| crystal | symmetry | system | theory | result |
|---|---|---|---|---|
| ZrHf2W | P4/mmm | - | MS-PBEl | mean density of states in a window of roughly ±0.2 eV centred on EF 1.382 states/eV per atom; average Fermi velocity 3.894 10⁵ m/s |
| monoclinic In₂SrI₄ | C2/m | -2.4% biaxial strain in the (010) plane, other dimensions held | HSE06 | theoretical min. direct gap 2.932 eV |